The (010) surface of NbMo (Cmmm) (13.8 Å film) was studied in SevenNet-0 (machine-learned potential), where its γ_surf equals 2.38 J/m2. A two-dimensional (2D) nanosheet of coccinite (HgI2) (2 layers) was studied in r2SCAN+D3(BJ), where its energy of cleavage equals 0.21 J/m2. In2SiGeO7 (Cm) was studied in SevenNet-l3i5+D3(BJ) (machine-learned potential), where its V/N equals 12.7 Å³/atom. In the lab, undoped Al2O3 (α, corundum, R-3c) shows a band gap of 8.75 eV. Within HSE06@PBE, Si at the Al position (Si(Al)) in sapphire (Al2O3) (1 in 16) is found to have a calculated widest band gap in the vicinity of the Fermi level of 5.084 eV, a calculated energy of the lowest unoccupied state relative to the highest occupied state of 1.526 eV, a net spin magnetic moment per cell of 1 Bohr magnetons and a largest on-site spin moment of 0.358 Bohr magnetons. A neutral Mn interstitial (Mn(i)) in ilmenite-type MnSnO3 (40-atom cell, from the pure elements) was studied in AM05 (remark: doubtful: it includes the strain energy of another functional's geometry), where its defect formation energy equals 2.64 eV. Al at the Sn position (Al(Sn)) in Mg2SnSiN4 (I-4) (1 in 4) was studied in HSE, where its calculated widest band gap in the vicinity of the Fermi level equals 3.452 eV and its calculated energy of the lowest unoccupied state relative to the highest occupied state equals 0.000 eV. Within LDA+SOC, a two-dimensional (2D) nanosheet of 1T-TaS2 (1 layer) is found to have a calculated band gap of 0.00 eV. The (001) surface of Li2TiF6 (P42/mnm) (13.6 Å film) was studied in r²SCAN, where its γ_surf equals 0.31 J/m2. Within PBE+D3, CdInAlO4(11-20) (R3m) (6.6 Å film) is found to have an EA of 4.67 eV. As measured, Zr0.5Ti0.5O2 (Pbcn) has a static permittivity of 39 (ceramic). ordered Zr0.5Ti0.5O2 (P2/c) was studied in GGA-PBE, where its static dielectric constant κ equals 29.6. A two-dimensional (2D) nanosheet of Sb2Se3 was studied in MACE-MPA-0 (machine-learned potential), where its enthalpy of formation equals -0.25 eV/atom. A sheet of WSSe (R3m) (2 layers) was studied in DFT-LDA (remark: doubtful), where its IP equals 4.66 eV. PdCoOSe(11-20) (R3m) (6.3 Å film) was studied in DFT-LDA (remark: doubtful: it includes the strain energy of another functional's geometry), where its γ_surf equals 0.71 J/m2. Within GGA-PBE, ZnSiN2(11-20) (R3m) (4.6 Å film) (remark: doubtful: it includes the strain energy of another functional's geometry) is found to have a γ_surf of 1.27 J/m2. Within GGA-PBE, BaSrRh4Ge4(010) (C2/m) (8.4 Å film) is found to have a calculated band gap of 0.00 eV. Within r²SCAN, a sheet of MoSeTe (Pmn21) (3 layers) is found to have a DOS within ~0.2 eV of EF of 0.259 states/eV per atom.